Simulation summary

With DD-r2SCAN, we obtain for the Tc_Ti defect in antiferrodistortive strontium titanium trioxide (spin state with total moment 0 μB for defect charge +3 and 1 μB for defect charge +2) (remark: depends on the cell's size; may include a distortion of the host itself; such values missed their lab check) a lattice relaxation energy in charge state +3, starting from the relaxed structure of charge state +2 of 0.88 eV, a Huang–Rhys factor in charge state +3, starting from the geometry of charge state +2 of 18, an energy of the effective phonon mode at charge +3, 1D configuration coordinate for the +3/+2 transition of 40 meV, a lattice relaxation energy in charge state +2, starting from the relaxed structure of charge state +3 of 0.88 eV, a Huang–Rhys factor in charge state +2, starting from the geometry of charge state +3 of 18 and an energy of the effective phonon mode at charge +2, 1D configuration coordinate for the +3/+2 transition of 40 meV.
With DFT-HSE06, we obtain for the Be_Ga-V_Ga associate in cubic gallium monoarsenide (spin-polarized, total moment 0 μB at charge state 0 and 1 μB at charge state -1, not the lowest-energy structure but a metastable one at charge state -1) (remark: the same atoms are lower as another defect; the spin is unsure; may be a broken-symmetry spin state; from an extrapolated curve; such values missed their lab check) a lattice relaxation energy in charge state 0, starting from the relaxed structure of charge state -1 of 0.20 eV and a Huang–Rhys factor in charge state 0, starting from the geometry of charge state -1 of 22.
Calculations on rhenium replacing tin in rutile SnO<sub>2</sub> (spin magnetic moments of 2 and 3 μB in charge states +1 and 0, respectively) with HISS (remark: such values missed their lab check) yield a lattice relaxation energy in charge state +1, starting from the relaxed structure of charge state 0 of 0.99 eV, a Huang–Rhys factor in charge state +1, starting from the geometry of charge state 0 of 16, an energy of the effective phonon mode at charge +1, 1D configuration coordinate for the +1/0 transition of 59 meV, a lattice relaxation energy in charge state 0, starting from the relaxed structure of charge state +1 of 1.03 eV, a Huang–Rhys factor in charge state 0, starting from the geometry of charge state +1 of 17 and an energy of the effective phonon mode at charge 0, 1D configuration coordinate for the +1/0 transition of 57 meV.
With DD-r2SCAN, we obtain for B on Ge's site next to a vacancy of Ge in diamond-cubic Ge [Fd-3m] (net spin 0 μB at charge -1 and 1 μB at charge -2) (remark: the spin is unsure; the pair isn't bound at some charges; depends on the cell's size; such values missed their lab check) a lattice relaxation energy in charge state -1, starting from the relaxed structure of charge state -2 of 0.03 eV, a Huang–Rhys factor in charge state -1, starting from the geometry of charge state -2 of 3.1, an energy of the effective phonon mode at charge -1, 1D configuration coordinate for the -1/-2 transition of 10 meV, a lattice relaxation energy in charge state -2, starting from the relaxed structure of charge state -1 of 0.04 eV, a Huang–Rhys factor in charge state -2, starting from the geometry of charge state -1 of 4.1 and an energy of the effective phonon mode at charge -2, 1D configuration coordinate for the -1/-2 transition of 11 meV.
With DFT-r2SCAN, we obtain for the V_In-H_i associate in indium gallium zinc oxide [P2/m] (cation-ordered structure, In site coordinated by 6 O, average distance 2.19 Å, total magnetic moment 2 μB for q = +2 and 1 μB for q = +1) (remark: the same atoms are lower as another defect; one charge would lose its carrier to a band; such values missed their lab check) a lattice relaxation energy in charge state +1, starting from the relaxed structure of charge state +2 of 1.54 eV.
Calculations on the Zr_Ga-V_Ga associate in beta-gallium sesquioxide [C2/m] (Ga sites with 4 O ligands, mean bond length 1.84 Å, and 4 O ligands, mean bond length 1.84 Å, net spin moment 2 μB when the charge is +2 and 1 μB when it is +1) with DFT-HSE06 (remark: the same atoms are lower as another defect; one charge is never the lowest (negative U); the pair isn't bound at some charges; such values missed their lab check) yield a lattice relaxation energy in charge state +2, starting from the relaxed structure of charge state +1 of 1.45 eV and a lattice relaxation energy in charge state +1, starting from the relaxed structure of charge state +2 of 2.54 eV.
With HISS, we obtain for the Mn_Zr defect in monoclinic zirconium(IV) oxide [P21/c] (spin state with total moment 3 μB for defect charge 0 and 4 μB for defect charge -1) (remark: such values missed their lab check) a lattice relaxation energy in charge state 0, starting from the relaxed structure of charge state -1 of 1.33 eV, a Huang–Rhys factor in charge state 0, starting from the geometry of charge state -1 of 28, an energy of the effective phonon mode at charge 0, 1D configuration coordinate for the 0/-1 transition of 43 meV, a lattice relaxation energy in charge state -1, starting from the relaxed structure of charge state 0 of 1.52 eV, a Huang–Rhys factor in charge state -1, starting from the geometry of charge state 0 of 34 and an energy of the effective phonon mode at charge -1, 1D configuration coordinate for the 0/-1 transition of 41 meV.
Calculations on the Al_Hf-Al_Hf associate in monoclinic hafnium(IV) oxide (spin-polarized, total moment 1 μB at charge state -1 and 0 μB at charge state -2, not the lowest-energy structure but a metastable one at charge state -1) with DD-r2SCAN (remark: one charge is never the lowest (negative U); from an extrapolated curve; such values missed their lab check) yield a lattice relaxation energy in charge state -1, starting from the relaxed structure of charge state -2 of 1.21 eV and a Huang–Rhys factor in charge state -1, starting from the geometry of charge state -2 of 33.
With DFT-HSE06, we obtain for the Cu_Si defect in 3C-carborundum (spin state with total moment 2 μB for defect charge -1 and 1 μB for defect charge -2) (remark: the spin is unsure; such values missed their lab check) a lattice relaxation energy in charge state -1, starting from the relaxed structure of charge state -2 of 0.27 eV, a Huang–Rhys factor in charge state -1, starting from the geometry of charge state -2 of 4.7, an energy of the effective phonon mode at charge -1, 1D configuration coordinate for the -1/-2 transition of 47 meV, a lattice relaxation energy in charge state -2, starting from the relaxed structure of charge state -1 of 0.27 eV, a Huang–Rhys factor in charge state -2, starting from the geometry of charge state -1 of 4.7 and an energy of the effective phonon mode at charge -2, 1D configuration coordinate for the -1/-2 transition of 48 meV.
Calculations on the O_i defect in hexagonal lanthanum sesquioxide (spin state with total moment 1 μB for defect charge +1 and 0 μB for defect charge 0) with HISS (remark: one charge is never the lowest (negative U); such values missed their lab check) yield a lattice relaxation energy in charge state +1, starting from the relaxed structure of charge state 0 of 1.23 eV, a Huang–Rhys factor in charge state +1, starting from the geometry of charge state 0 of 41, an energy of the effective phonon mode at charge +1, 1D configuration coordinate for the +1/0 transition of 25 meV, a lattice relaxation energy in charge state 0, starting from the relaxed structure of charge state +1 of 1.42 eV, a Huang–Rhys factor in charge state 0, starting from the geometry of charge state +1 of 45 and an energy of the effective phonon mode at charge 0, 1D configuration coordinate for the +1/0 transition of 28 meV.
With HISS, we obtain for C on O's site in HfZrO4 [Pc] (on the O site with 2 Hf + 2 Zr neighbours at a mean 2.19 Å, net spin 0 μB at charge +4 and 1 μB at charge +3, in a metastable form at charge +4) (remark: it has rearranged away from the named sites; such values missed their lab check) a lattice relaxation energy in charge state +4, starting from the relaxed structure of charge state +3 of 1.60 eV, a Huang–Rhys factor in charge state +4, starting from the geometry of charge state +3 of 45, an energy of the effective phonon mode at charge +4, 1D configuration coordinate for the +4/+3 transition of 32 meV, a lattice relaxation energy in charge state +3, starting from the relaxed structure of charge state +4 of 1.66 eV, a Huang–Rhys factor in charge state +3, starting from the geometry of charge state +4 of 40 and an energy of the effective phonon mode at charge +3, 1D configuration coordinate for the +4/+3 transition of 38 meV.
With DFT-HSE06, we obtain for the Hf_In-V_O associate in bixbyite diindium trioxide [Ia-3] (at the In site with 6 O neighbors (average distance 2.19 Å), spin moment 1 μB in the +2 charge state and 0 μB in the +1 charge state) (remark: the pair isn't bound at some charges; from an extrapolated curve; such values missed their lab check) a lattice relaxation energy in charge state +1, starting from the relaxed structure of charge state +2 of 0.57 eV and a Huang–Rhys factor in charge state +1, starting from the geometry of charge state +2 of 25.
With DFT-HSE06, we obtain for the Cl_O defect in α-aluminum(III) oxide [R-3c] (spin state with total moment 1 μB for defect charge 0 and 0 μB for defect charge -1) (remark: one charge is never the lowest (negative U); such values missed their lab check) a lattice relaxation energy in charge state 0, starting from the relaxed structure of charge state -1 of 1.86 eV, a Huang–Rhys factor in charge state 0, starting from the geometry of charge state -1 of 31, an energy of the effective phonon mode at charge 0, 1D configuration coordinate for the 0/-1 transition of 54 meV, an energy of the effective phonon mode at charge -1, 1D configuration coordinate for the 0/-1 transition of 60 meV and an emission FWHM at 0 K for hole capture in charge state -1 of 0.84 eV.
With HISS, we obtain for the Ta_i defect in β-trisilicon tetranitride (spin state with total moment 2 μB for defect charge +3 and 3 μB for defect charge +2) (remark: such values missed their lab check) a lattice relaxation energy in charge state +3, starting from the relaxed structure of charge state +2 of 0.50 eV, a Huang–Rhys factor in charge state +3, starting from the geometry of charge state +2 of 5.2, an energy of the effective phonon mode at charge +3, 1D configuration coordinate for the +3/+2 transition of 81 meV, a lattice relaxation energy in charge state +2, starting from the relaxed structure of charge state +3 of 0.50 eV, a Huang–Rhys factor in charge state +2, starting from the geometry of charge state +3 of 5.2 and an energy of the effective phonon mode at charge +2, 1D configuration coordinate for the +3/+2 transition of 80 meV.
With DFT-HSE06, we obtain for the Zn_Si-C_i associate in diamond cubic elemental silicon (spin-polarized, total moment 0 μB at charge state 0 and 1 μB at charge state -1, not the lowest-energy structure but a metastable one at charge state -1) (remark: it has rearranged away from the named sites; the same atoms are lower as another defect; one charge would lose its carrier to a band; such values missed their lab check) a lattice relaxation energy in charge state 0, starting from the relaxed structure of charge state -1 of 0.09 eV, a Huang–Rhys factor in charge state 0, starting from the geometry of charge state -1 of 9.0, an energy of the effective phonon mode at charge 0, 1D configuration coordinate for the 0/-1 transition of 10 meV, an energy of the effective phonon mode at charge -1, 1D configuration coordinate for the 0/-1 transition of 11 meV and an emission FWHM at 0 K for hole capture in charge state -1 of 0.07 eV.
With DD-r2SCAN, we obtain for the Be_Ga-V_Ga associate in alpha-gallium mononitride (spin-polarized, total moment 3 μB at charge state -1 and 2 μB at charge state -2, not the lowest-energy structure but a metastable one at charge state -2) (remark: the spin is unsure; such values missed their lab check) a lattice relaxation energy in charge state -1, starting from the relaxed structure of charge state -2 of 0.56 eV, a Huang–Rhys factor in charge state -1, starting from the geometry of charge state -2 of 13, an energy of the effective phonon mode at charge -1, 1D configuration coordinate for the -1/-2 transition of 35 meV, a lattice relaxation energy in charge state -2, starting from the relaxed structure of charge state -1 of 0.58 eV, a Huang–Rhys factor in charge state -2, starting from the geometry of charge state -1 of 13 and an energy of the effective phonon mode at charge -2, 1D configuration coordinate for the -1/-2 transition of 37 meV.
Calculations on Sc on Al's site in rhombohedral LaAlO3 [R-3c] (net spin 1 μB at charge +1 and 0 μB at charge 0) with HISS (remark: from an extrapolated curve; such values missed their lab check) yield a lattice relaxation energy in charge state +1, starting from the relaxed structure of charge state 0 of 1.21 eV and a Huang–Rhys factor in charge state +1, starting from the geometry of charge state 0 of 32.
Calculations on the N_O defect in hafnon (hafnium(IV) silicate) (spin state with total moment 1 μB for defect charge +4 and 2 μB for defect charge +3) with DD-r2SCAN (remark: it has rearranged away from the named sites; the same atoms are lower as another defect; one charge is never the lowest (negative U); the spin is unsure; such values missed their lab check) yield a lattice relaxation energy in charge state +3, starting from the relaxed structure of charge state +4 of 0.56 eV.
Calculations on the N_O defect in rock-salt magnesium monoxide (spin state with total moment 0 μB for defect charge +3 and 1 μB for defect charge +2) with DFT-HSE06 (remark: it has rearranged away from the named sites; a lower electronic state was found; one charge is never the lowest (negative U); such values missed their lab check) yield a lattice relaxation energy in charge state +3, starting from the relaxed structure of charge state +2 of 2.10 eV and a lattice relaxation energy in charge state +2, starting from the relaxed structure of charge state +3 of 4.49 eV.
With DD-r2SCAN, we obtain for the Ta_Al defect in w-aluminium nitride (spin state with total moment 2 μB for defect charge 0 and 3 μB for defect charge -1) (remark: such values missed their lab check) a lattice relaxation energy in charge state 0, starting from the relaxed structure of charge state -1 of 1.23 eV, a Huang–Rhys factor in charge state 0, starting from the geometry of charge state -1 of 47, an energy of the effective phonon mode at charge 0, 1D configuration coordinate for the 0/-1 transition of 23 meV, a lattice relaxation energy in charge state -1, starting from the relaxed structure of charge state 0 of 0.96 eV, a Huang–Rhys factor in charge state -1, starting from the geometry of charge state 0 of 38 and an energy of the effective phonon mode at charge -1, 1D configuration coordinate for the 0/-1 transition of 21 meV.
With HISS, we obtain for the S_O-Zr_Si associate in alpha-quartz silicon(IV) oxide [P3221] (spin state with total moment 0 μB for defect charge 0 and 1 μB for defect charge -1) (remark: such values missed their lab check) a lattice relaxation energy in charge state 0, starting from the relaxed structure of charge state -1 of 1.29 eV, a Huang–Rhys factor in charge state 0, starting from the geometry of charge state -1 of 50, an energy of the effective phonon mode at charge 0, 1D configuration coordinate for the 0/-1 transition of 20 meV, a lattice relaxation energy in charge state -1, starting from the relaxed structure of charge state 0 of 1.19 eV, a Huang–Rhys factor in charge state -1, starting from the geometry of charge state 0 of 42 and an energy of the effective phonon mode at charge -1, 1D configuration coordinate for the 0/-1 transition of 22 meV.
With DD-r2SCAN, we obtain for the O_N defect in disilicon dinitride oxide [Cmc21] (spin-polarized, total moment 1 μB at charge state 0 and 0 μB at charge state -1, not the lowest-energy structure but a metastable one at charge state -1) (remark: one charge is never the lowest (negative U); such values missed their lab check) a lattice relaxation energy in charge state 0, starting from the relaxed structure of charge state -1 of 1.52 eV, a Huang–Rhys factor in charge state 0, starting from the geometry of charge state -1 of 27, an energy of the effective phonon mode at charge 0, 1D configuration coordinate for the 0/-1 transition of 51 meV, a lattice relaxation energy in charge state -1, starting from the relaxed structure of charge state 0 of 1.55 eV, a Huang–Rhys factor in charge state -1, starting from the geometry of charge state 0 of 26 and an energy of the effective phonon mode at charge -1, 1D configuration coordinate for the 0/-1 transition of 53 meV.
Calculations on the V_O defect in zircon-type ZrSiO4 (spin state with total moment 0 μB for defect charge +2 and 1 μB for defect charge +1) with DFT-r2SCAN (remark: one charge is never the lowest (negative U); such values missed their lab check) yield a lattice relaxation energy in charge state +2, starting from the relaxed structure of charge state +1 of 2.45 eV and a lattice relaxation energy in charge state +1, starting from the relaxed structure of charge state +2 of 1.74 eV.
With DD-r2SCAN, we obtain for the Si_Zn-H_i associate in wurtzite zinc monoxide (spin state with total moment 1 μB for defect charge +2 and 0 μB for defect charge +1) (remark: one charge is never the lowest (negative U); the pair isn't bound at some charges; such values missed their lab check) a lattice relaxation energy in charge state +2, starting from the relaxed structure of charge state +1 of 1.53 eV, a Huang–Rhys factor in charge state +2, starting from the geometry of charge state +1 of 36, an energy of the effective phonon mode at charge +2, 1D configuration coordinate for the +2/+1 transition of 41 meV, a lattice relaxation energy in charge state +1, starting from the relaxed structure of charge state +2 of 1.35 eV, a Huang–Rhys factor in charge state +1, starting from the geometry of charge state +2 of 24 and an energy of the effective phonon mode at charge +1, 1D configuration coordinate for the +2/+1 transition of 55 meV.